Calculated properties

formula, system, functional, remark, E_vac − E_VBM [eV]
WSSe, "two-dimensional crystal, bilayer, one layer rotated by 180°, S directly above W", LAK, doubtful, 4.34